Computed values

According to DFT-PBEsol, TaB (space group Cmcm) (+4.5% shear strain between [100] and [010]) has a density of states within about 0.2 eV of the Fermi level of 0.207 states/eV per atom, a mean Fermi velocity of 6.642 10⁵ m/s, an energy relative to the unstrained cell of 17.45 meV/atom and a shear stress of 11.23 GPa.
According to DFT-r2SCAN, WMoIrAl intermetallic (space group Pmmm) has a density of states within about 0.2 eV of the Fermi level of 0.450 states/eV per atom, a Drude plasma energy (mean over directions) of 4.734 eV and a resistivity times mean free path, ρλ (mean over directions) of 12.26 10⁻¹⁶ Ω m².
According to r²SCAN-L, PtNi<sub>3</sub>Al<sub>4</sub> intermetallic (space group Cmmm) has a density of states within about 0.2 eV of the Fermi level of 0.384 states/eV per atom.
According to DFT-HSE06, VTiSiC<sub>3</sub> (space group P3m1) (at 6 gigapascals) has a density of states within about 0.2 eV of the Fermi level of 0.256 states/eV per atom.
According to AM05, NiCu2Sn2 (space group P-6m2) has a density of states within about 0.2 eV of the Fermi level of 0.251 states/eV per atom.
At the r²SCAN+SOC level, YCuSn intermetallic (space group P6<sub>3</sub>mc) (with the lattice vectors of YAuSn) shows a density of states within about 0.2 eV of the Fermi level of 0.135 states/eV per atom.
At the DFT-HSE06 level, TaTiN<sub>2</sub> (tantalum titanium nitride) (space group Cmc2<sub>1</sub>) (with the lattice vectors of TaWN<sub>2</sub>) shows a density of states within about 0.2 eV of the Fermi level of 0.490 states/eV per atom.
At the DFT-PBEsol level, HfPtNiSi<sub>2</sub> (hafnium platinum nickel silicide) (space group I-4m2) shows a density of states within about 0.2 eV of the Fermi level of 0.629 states/eV per atom.
At the DFT-HSE06 level, CaScZn<sub>4</sub> intermetallic (space group Pmmm) (-2% (001) biaxial strain) shows a density of states within about 0.2 eV of the Fermi level of 0.402 states/eV per atom, an energy relative to the unstrained cell of 6.135 meV/atom and a mean in-plane stress, positive in tension of -2.667 GPa.
According to AM05, ZrAg<sub>3</sub> intermetallic (space group P6<sub>3</sub>/mmc) has a density of states within about 0.2 eV of the Fermi level of 0.834 states/eV per atom.
At the LDA (VWN) level, Cu3Sn (space group P63/mmc) (+3% biaxial strain in the (11-20) plane) shows a density of states within about 0.2 eV of the Fermi level of 0.281 states/eV per atom.
According to HSE12s, NiRu<sub>3</sub> intermetallic (space group C2/m) has a density of states within about 0.2 eV of the Fermi level of 0.854 states/eV per atom and a mean Fermi velocity of 5.100 10⁵ m/s.